rev-vdW-DF2 run on AlH(N(CH3)2)* on W(110) finished: closest Al(ads)–W(surf) contact = 2.56 Å, closest N(ads)–W(surf) contact = 2.33 Å, closest H(ads)–W(surf) contact = 1.85 Å, d(Al–N) in the adsorbate = 1.91 Å, d(C–N) in the adsorbate = 1.48 Å, d(Al–H) in the adsorbate = 1.83 Å
rev-vdW-DF2 run on AlMe3 adsorbed on bare tetragonal W2N(001), of the β-Mo2N type, coverage 0.68 per nm², intact (remark: the surface is metastable, as it has a lower form) finished: shortest bond length between an Al atom of the adsorbate and an W atom of the surface = 2.58 Å